Al6C3N2 (space group R-3m), Ti substituting for Al (next to 1 N), 1 in 24; r2SCAN0 (remark: doubtful: a hybrid seldom loses a moment, so this one has probably kept a false state from its start); computed gap between filled and empty levels: 0.000 eV; net spin moment of the cell: 0.000 μB; largest spin moment on one atom: 0.000 μB
tetragonal Sn2Sc2Mg (space group P4/mbm, no. 127), (100)-oriented surface, slab thickness = 11.1 Å; r²SCAN; mean distance to the nearest neighbour: 2.906 Å; distance between the film's outermost nuclei: 9.717 Å; shortest distance between two atoms: 2.842 Å
rhombohedral Ag6SrF8 (space group R-3, no. 148), Br_F defect (7-fold site), sublattice concentration 1/16; GGA-PBEsol; lattice constant a: 9.167 Å; lattice constant c: 9.826 Å; mean distance from the doped site to its 7 nearest neighbours: 2.778 Å; change in volume per atom: 4.093 %
H2MnSeO5 (space group C2/c), neutral Mn vacancy, 36-atom cell; r²SCAN (remark: not the ground state); net spin moment of the cell: 13 μB; largest spin moment on one atom: 4.291 μB
InGaAl3Sb5 (space group Imm2), neutral In-on-Al antisite (site 3 of 3), 50-atom cell, from the pure elements; HSE (remark: doubtful: it includes the strain energy of another functional's geometry); formation energy: 0.15 eV
Ca4PtAu, (101) film, about 12 Å thick ({111} on the underlying cubic axes), with Mg for the outermost Ca; GGA-PBEsol; computed band gap: 0.00 eV
tetragonal Ni2YSb2 (space group P4/nmm, no. 129), (100)-oriented surface, slab thickness = 4.4 Å; r²SCAN; work function: 4.37 eV
triclinic NbTaC2 (space group P-1, no. 2), neutral V_C defect (site 5 of 5), supercell size: 32 atoms; HSE03; density of states within about 0.4 eV of the Fermi level: 0.309 states/eV per atom